Computed values

Formula	Symmetry	Case	Theory	Result	experiment
NbTiWSi6	P2	-	PET-OMAD-S (machine-learned potential)	lowest q = 0 optical phonon frequency ν_opt (minus sign if imaginary) 139.8 cm^-1	-
Ge	P63/mmc, hexagonal	-	PBEsol	lowest q = 0 optical phonon frequency ν_opt (minus sign if imaginary) -39.55 cm^-1	-
AlInSb2	P3m1, trigonal	-	PET-OMat-S (machine-learned potential)	lowest q = 0 optical phonon frequency ν_opt (minus sign if imaginary) 36.81 cm^-1	-
2H-ZnS	-	-	Stillinger-Weber (force field)	lowest q = 0 optical phonon frequency ν_opt (minus sign if imaginary) 84.84 cm^-1	-
PbSi2C3	P3m1	at 1.5 GPa	PBEsol	lowest q = 0 optical phonon frequency ν_opt (minus sign if imaginary) 103.1 cm^-1	-
AlIn3O6	R3, rhombohedral	-	PBE	lowest q = 0 optical phonon frequency ν_opt (minus sign if imaginary) 127.6 cm^-1	-
Ga2TeSe	P-6m2	at 2 GPa	PBE+D3(BJ)	lowest q = 0 optical phonon frequency ν_opt (minus sign if imaginary) 30.71 cm^-1	-
Sn3Ge4Si3	R3m, rhombohedral	-	PET-OMat-S (machine-learned potential)	lowest q = 0 optical phonon frequency ν_opt (minus sign if imaginary) 38.12 cm^-1	-
NbRh2CuAl8	Cmmm	-	MACE-MPA-0 (machine-learned potential)	lowest q = 0 optical phonon frequency ν_opt (minus sign if imaginary) 21.19 cm^-1	-
CaSnTi2O6	Amm2	-	PBE	lowest q = 0 optical phonon frequency ν_opt (minus sign if imaginary) 105.2 cm^-1; average ε_∞ 5.439; direction-averaged n(0) 2.332	-
HfTa3C4	C2/m	-	PET-OMat-S (machine-learned potential)	lowest q = 0 optical phonon frequency ν_opt (minus sign if imaginary) 97.49 cm^-1	-
Fe3RuSi4	R3, rhombohedral	+0.5% biaxial strain in the (0001) plane	PET-OMat-S (machine-learned potential)	lowest q = 0 optical phonon frequency ν_opt (minus sign if imaginary) 180.4 cm^-1	-
K3As5O9	P31m, trigonal	-	r2SCAN	lowest q = 0 optical phonon frequency ν_opt (minus sign if imaginary) 13.11 cm^-1	-
B2NP	P-6m2, hexagonal	-	LDA	lowest q = 0 optical phonon frequency ν_opt (minus sign if imaginary) -238.5 cm^-1	-
Si3Ge2Sn	P3m1, trigonal	-	GFN1-xTB (tight binding)	lowest q = 0 optical phonon frequency ν_opt (minus sign if imaginary) 21.29 cm^-1	-
MgCl2	P42/mnm, tetragonal	-	PBE	lowest q = 0 optical phonon frequency ν_opt (minus sign if imaginary) 25.14 cm^-1; average ε_∞ 2.973; direction-averaged n(0) 1.724; refractive index difference n_e − n_o 0.012	MgCl2 (hexagonal): refractive index 1.59 (at 589 nm, lower of two listed values)